{"compound": "L10 AlMn", "system": "Fe at the Mn position (Fe_Mn), 1/16 substitution", "method": "r²SCAN", "remark": "doubtful: the k-mesh, or the interpolation on it, may be too coarse", "lattice constant a [Å]": 2.703, "lattice constant c [Å]": 3.681, "mean distance from the doped site to its 12 nearest neighbours [Å]": 2.658, "change in volume per atom [%]": 0.912}
{"compound": "rhombohedral GaPt3O8", "space_group": "R-3m, no. 166", "system": "neutral Ga-on-Pt antisite defect (Ga_Pt), 24-atom supercell, elemental reference states", "method": "LDA", "remark": "doubtful: it includes the strain energy of another functional's geometry", "defect formation energy [eV]": -2.29}
{"compound": "monoclinic Pt2La3Si4", "space_group": "C2/m, no. 12", "system": "(001) slab, 8.3 Å thick", "method": "r2SCAN+SOC", "work function [eV]": 3.57}
{"compound": "trigonal ZnCd2SeTe2", "space_group": "P3m1, no. 156", "system": "Sb at the Se position (Sb_Se) (next to 3 Cd and 1 Zn), 1/6 substitution", "method": "r²SCAN", "lattice constant a [Å]": 4.443, "lattice constant c [Å]": 21.89, "mean distance from the doped site to its 4 nearest neighbours [Å]": 2.706, "change in volume per atom [%]": 1.141}
{"compound": "tetragonal CdAg2O4", "space_group": "I4_1/a, no. 88", "method": "MACE-MPA-0 (machine-learned potential)", "volume [Å³ per atom]": 13.0}
{"compound": "monoclinic SnCd4S3Te2", "space_group": "Cm, no. 8", "method": "r2SCAN+SOC", "density of states within about 0.4 eV of the Fermi level [states/eV per atom]": 0.144}
{"compound": "rhombohedral Al6NiCo", "space_group": "R3m, no. 160", "system": "neutral Al-on-Ni antisite defect (Al_Ni), simulation box of 32 atoms", "method": "r²SCAN", "density of states within about 0.4 eV of the Fermi level [states/eV per atom]": 0.449, "spin polarisation near the Fermi level [%]": -16.21, "net spin moment of the cell [μB]": 6.004, "largest spin moment on one atom [μB]": 1.757}
{"compound": "Ca4ZnO5", "space_group": "I4", "system": "(110) surface, 10.4 Å film", "method": "GGA-PBEsol", "calculated smallest direct gap [eV]": 2.415}
{"compound": "6H-perovskite Ru2CaBa3O9", "system": "Mo at the Ru position (Mo_Ru), 1/4 substitution", "method": "r²SCAN", "remark": "not the ground state", "net spin moment of the cell [μB]": 6, "largest spin moment on one atom [μB]": 1.274}
{"compound": "orthorhombic MoW6", "space_group": "Fmmm, no. 69", "method": "HSE", "calculated band gap [eV]": 0.00}
{"compound": "orthorhombic SnSiGe2", "space_group": "Pmm2, no. 25", "system": "Sb at the Ge position (Sb_Ge) (site 3 of 6), 1/16 substitution", "method": "r²SCAN", "lattice constant a [Å]": 4.173, "lattice constant b [Å]": 8.304, "lattice constant c [Å]": 11.72, "mean distance from the doped site to its 4 nearest neighbours [Å]": 2.760, "change in volume per atom [%]": 2.121}
{"compound": "Ag5Pb2O6", "space_group": "P-31m", "system": "Al substituting for Pb, 1 in 4", "method": "BLYP", "density of states within about 0.4 eV of the Fermi level [states/eV per atom]": 0.074}
{"compound": "trigonal Co2Fe7", "space_group": "P-3m1, no. 164", "system": "(0001) slab, 14.6 Å thick", "method": "r²SCAN", "net moment [μB per atom]": 2.53}
{"compound": "SrLaPt2P2", "space_group": "P63/mmc", "system": "neutral Pt interstitial, 48-atom cell", "method": "SOGGA", "density of states within about 0.4 eV of the Fermi level [states/eV per atom]": 0.372}
{"compound": "α-AlTi3C2", "system": "Pb at the Ti position (Pb_Ti) (6-fold site), 1/24 substitution", "method": "HSE03", "density of states within about 0.4 eV of the Fermi level [states/eV per atom]": 0.238}
{"compound": "orthorhombic Al3GaInP5", "space_group": "Imm2, no. 44", "system": "(100) slab, 7.8 Å thick", "method": "r²SCAN", "electron affinity [eV]": 4.15}
{"compound": "Zr7TiCo2Ag6", "space_group": "I4mm", "method": "r²SCAN", "remark": "doubtful", "density [g/cm³]": 8.095, "mean distance to the nearest neighbour [Å]": 2.860, "lattice constant a [Å]": 4.316, "lattice constant c [Å]": 31.96, "mean distance from Ti to its 12 nearest neighbours [Å]": 2.893, "mean distance from Zr to its 12 nearest neighbours [Å]": 2.995}
{"compound": "Ca2LaTaO6", "space_group": "C2/m", "system": "(010) surface, 8.8 Å film", "method": "HISS", "remark": "doubtful: the cells may differ in a second way, such as a distortion that only some of them made, so their differences needn't come from the stated change", "calculated band gap [eV]": 4.30}
{"compound": "trigonal AlGa3P3Sb", "space_group": "P3m1, no. 156", "method": "HSE", "calculated gap between filled and empty levels [eV]": 0.074}
{"compound": "Bi2Sb2Se3Te3", "system": "As at the Se position (As_Se) (3-fold site) in a sheet, 1/6 substitution", "method": "HSE", "calculated widest gap near the Fermi level [eV]": 0.761, "calculated gap between filled and empty levels [eV]": 0.000}
{"compound": "trigonal Zr4TiHf3O4", "space_group": "P3m1, no. 156", "method": "MACE-MPA-0 (machine-learned potential)", "elastic constant C44 [GPa]": 76.97, "highest zone-centre vibration of the computed cell [cm⁻¹]": 343.7, "energy of mixing from HfZrO and TiZrO in the P3m1 structure [meV/atom]": -2.823, "Poisson's ratio (Hill average)": 0.323, "longitudinal speed of sound in a polycrystal [km/s]": 5.550, "transverse speed of sound in a polycrystal [km/s]": 2.839}
{"compound": "orthorhombic AuPt7Cu", "space_group": "Imm2, no. 44", "method": "EAM (force field)", "bulk modulus [GPa]": 260}
{"compound": "CsLaTe2", "space_group": "R-3m", "system": "neutral Te vacancy, 28-atom cell", "method": "AM05", "remark": "doubtful: the moment doesn't fit the electron count, so bands are partly filled on this k-mesh", "net spin moment of the cell [μB]": 1.244, "largest spin moment on one atom [μB]": 0.071}
{"compound": "orthorhombic In6Mg2Sr", "space_group": "Immm, no. 71", "system": "neutral In vacancy (V_In) (5-fold site), 36-atom supercell, elemental reference states", "method": "LDA", "remark": "doubtful: it includes the strain energy of another functional's geometry", "defect formation energy [eV]": 0.94}